First-principles data

compound & symmetry & theory & E$_{form}$ [eV/atom] \\
\hline
quasi-skutterudite Ca$_{3}$Ir$_{4}$Sn$_{13}$ & - & r²SCAN & -0.4 \\
Sr$_{4}$MnN$_{4}$ & P$\bar{1}$, No. 2 & r²SCAN & -0.8 \\